DFT results

Task: estimate the HSE06 on r2SCAN geometries result for an O atom (bonded to 3 In and 1 Ga; 3.60 Å from the defect) at an O vacancy (charge +2; the missing O was bonded to 3 In and 1 Zn; nearest metals Zn at 2.1 Å, In at 2.4 Å, In at 2.7 Å, In at 2.8 Å and Ga at 3.2 Å) in amorphous In-Ga-Zn-O (In:Ga:Zn = 4:1:1) (remark: such values missed their lab check; a learned potential made the glass; includes a lasting rearrangement of the glass).
Answer: quadrupole coupling C_Q of ¹⁷O 2.94 MHz

Task: estimate the HSE06 on r2SCAN+rVV10 geometries result for (Zn, Zr)-codoped w-GaN with Zn on 8.33% and Zr on 8.33% of cation sites (zero stress, one Ga40Zn4Zr4N48 SQS supercell, best unconstrained minimum-energy path found for switching 48 f.u.).
Answer: theoretical band gap (at the transition state) 2.77 eV

Task: estimate the transition-state theory on ωB97M-V//r2SCAN+rVV10 result for the etch step (*Si)GeH(OH)2 → *SiH + Ge(OH)2(g) (Ge(OH)2 leaving) on Si(111) whose top-layer Si atoms each carry one H (in-plane supercell area: 1.15 nm2) (remark: r2SCAN+rVV10 missed its lab check on barriers).
Answer: log10 of the rate constant of crossing the barrier in s⁻¹ (25 °C) -17.9, log10 of the rate constant of crossing the barrier in s⁻¹ (250 °C) -4.7 and log10 of the rate constant of crossing the barrier in s⁻¹ (600 °C) 2.4

Task: estimate the HSE06 result for polar orthorhombic (Pca21) HfO2 with Nb on 12.5% of the cation sites and N on 6.25% of the anion sites (stress-free, one quasi-random Hf28Nb4O60N4 cell) (remark: not checked against measurements).
Answer: theoretical band gap (counting any defect levels) 3.98 eV

Q: What does CCSD(T)//ωB97X-D3(BJ) give for the gas-phase dissociative electron attachment e⁻ + MoO2EtCl → MoO2Et⁻ (rearranged) + Cl (remark: not checked against measurements; some of this molecule's thresholds have a large triples correction)?
A: The thermochemical threshold energy at 0 K is 1.56 eV.

Q: What does LAK on r2SCAN geometries give for an In atom (neighbours O at 2.14, 2.16, 2.17, 2.25, 2.25 and 2.29 Å; nearest metal In at 3.08 Å; 2.72 Å from the defect) at interstitial H (charge +1; as a hydroxyl; nearest metals In at 2.6 Å, In at 2.7 Å, In at 2.7 Å, In at 2.8 Å and In at 3.0 Å) in amorphous indium-zinc oxide (5:1 In:Zn) (remark: such values missed their lab check, which had only other elements; a learned potential made the glass)?
A: The quadrupole coupling C_Q of ¹¹⁵In is 132 MHz and the field-gradient asymmetry η is 0.76.

Q: What does rev-vdW-DF2//r2SCAN+rVV10 give for the reaction HfBr2* + F* + SiBr4(g) → HfBr3* + SiFBr3(g) at a top Hf atom (originally bonded to 6 F) on HfOF2 in the amorphous phase (in-plane supercell area: 1.39 nm2) (remark: not checked against measurements; a state may be metastable; one site of one small amorphous model)?
A: The reaction energy of the ligand's uptake is -0.04 eV.

Q: What does RPBE//r2SCAN+rVV10 give for the removal of one surface atom as Cu(g) on initially unpassivated copper (111) surface with hydrogen adsorbed to an areal density of 4.6 atoms/nm² (in-plane supercell area: 0.66 nm2) (remark: not checked against measurements; an upper bound)?
A: The removal energy (at the easiest site found, with any ligands taken from the surface) is 3.61 eV.

Task: estimate the harmonic transition-state theory on RPBE//rev-vdW-DF2 result for splitting of CH3CH(CH3)NCCHNC(CH3)CH3* into CH3CH(CH3)NCCH* + CH3C(CH3)N* on the mixed cobalt/silicon-terminated CoSi(100) surface (remark: the barrier may be too low, as DFT didn't follow the whole path).
Answer: log10 of the forward rate constant in s⁻¹ (200 °C) -0.4, log10 of the forward rate constant in s⁻¹ (300 °C) 2.1, log10 of the forward rate constant in s⁻¹ (400 °C) 3.8, log10 of the backward rate constant in s⁻¹ (300 °C, per site at unit coverages) -5.9 and log10 of the reaction probability per collision from the gas (300 °C) -9.7

Q: What does r2SCAN-D4//ωB97X-D3(BJ) give for the gas-phase dissociation InMe2(dmae) → InMe2 + dmae (dmae: 2-dimethylaminoethoxo) (remark: not checked against measurements)?
A: The bond dissociation energy at 0 K is 3.64 eV.

Q: What does HSE06 on r2SCAN geometries give for an O atom (bonded to 2 Ga and 1 Zn; 2.92 Å from the defect) at an O vacancy (charge 0; the missing O was bonded to 2 In and 1 Ga; nearest metals Ga at 1.6 Å, In at 1.8 Å, In at 1.9 Å, In at 3.1 Å and Ga at 3.3 Å) in amorphous In-Ga-Zn-O (In:Ga:Zn = 4:2:3) (remark: such values missed their lab check; a learned potential made the glass)?
A: The quadrupole coupling C_Q of ¹⁷O is 4.80 MHz.

Q: What does rev-vdW-DF2 give for the reaction SiI2* → SiI* + I* on Si-terminated C54-TiSi2(111) precovered with 17.6 Si per nm² (1.36 nm² cell) (remark: this method missed its lab check on clean surfaces' barriers; the layer has a lower arrangement that the search missed; the surface itself rearranges; the layer rearranges into a lower form than its reference; the search may have missed a lower arrangement of the layer)?
A: The energy of the transition state relative to the gas-phase reactant is -2.63 eV.

Task: estimate the r2SCAN-D4/SMD//B3LYP-D4 result for Si–O bond cleavage in Si(OSiH3)3-OH (a cluster model of SiO2) by H3PO4 together with H3O⁺ in aqueous solution (associative mechanism, 3 additional explicit waters, preformed etchant complex at 1 mol/L) (remark: this method missed its lab check; in ωB97M-V/SMD it lies below a neighboring minimum, so is no barrier from that side).
Answer: Gibbs energy of the second transition state relative to the separated reactants (Si-O breaks, 25 °C) 53.2 kJ/mol

Task: estimate the LAK on r2SCAN+rVV10 geometries result for 2H-phase MoS2 (P63/mmc) with 12.5% substitution of Re for Mo (dopant density 2.3×10²¹ cm⁻³) (non-SOC calculation, bulk layered phase, ordered array of charge-neutral dopants, undoped lattice constants from r2SCAN+rVV10) (remark: not checked against measurements).
Answer: share of the conduction band edge on Re 15 % and spin splitting of the conduction band edge (minority minus majority) 0.116 eV

Q: What does ωB97M-V//r2SCAN+rVV10 give for the reaction O-H* + Hf(MeCp)2Me2 → O-Hf(MeCp)Me2* + MeCpH (Hf(MeCp)2Me2 = dimethylbis(methylcyclopentadienyl)hafnium) at a full inhibitor layer of butanethiol (bound by BuSH + OH* → C4H9S* + H2O; 3.3 per nm²) on non-crystalline HfO2 with 6.7 surface OH groups per square nanometer (1.19 nm² periodic slab model) (remark: not checked against measurements; a surface atom is drawn up, over an unknown barrier; one patch of a glass that a learned potential made; the separated products may be too high)?
A: The reaction energy (from the separated reactants to the separated products) is 1.23 eV.

Q: What does HSE06-D3(BJ)//r2SCAN+rVV10 give for the reaction CH3* + H* → CH4(g) (recombinative desorption) at two neighbouring top atoms (Ga-CH3 and Ga-H) on (0001)-oriented GaN with +1.5% in-plane lattice strain and an otherwise H-covered surface (H adatoms at 0.75 per surface atom, 1.08 nm² cell) (remark: not checked against measurements)?
A: The reaction energy (to the separated products) is 2.26 eV, the reaction energy (to the adsorbed products, before desorption) is 1.99 eV and the desorption energy of the gaseous product is 0.28 eV.